Calculated properties

formula; space group; case; theory; remark; result
MgYHgTl; F-43m; -; SevenNet-0 (machine-learned potential); without LO-TO splitting; highest zone-center phonon frequency 149 cm-1
V2Pd2AgAu; C2, monoclinic; -; WC; doubtful: the run may have ended in a false, metastable or unconverged electronic or spin state; largest spin moment on one atom 0.001 μB
ordered Sr0.5Ca0.5Pt4B; P6/mmm, hexagonal; carbon on the boron site (CB), 16.7% C doping; r²SCAN; -; density of states within about 0.4 eV of the Fermi level 0.456 states/eV per atom
Ga4B3As7; Cm, monoclinic; -; GGA-PBEsol; -; calculated gap between filled and empty levels 0.196 eV